gaseous Hf(OMe)3(SMe)⁻, doublet, anion of: (methanethiolato)trimethoxohafnium; ωB97X-D3(BJ) (remark: the ion is at best metastable); max. bond angle O-Hf-S 136 deg